Computed values

According to r2SCAN on HSE06 geometries, the arsenic-beryllium pair (As_Si–Be_Si) in 4H-SiC in P6_3mc (4H polytype, charge 0, spin 1/2, on the hexagonal site of Si and the quasi-cubic site of Si, about C1 symmetry, nucleus: Si with 4 C at 1.86 to 1.90 Å, 1.86 Å from the atom with the most spin, the 3rd highest in isotropic coupling's size of 3 such) (remark: the isotropic part lacks core polarization) has an isotropic ²⁹Si hyperfine parameter A_iso of 23.9 MHz and a ²⁹Si dipolar hyperfine coupling T (A∥ = a_iso + 2T) of 0.50 MHz.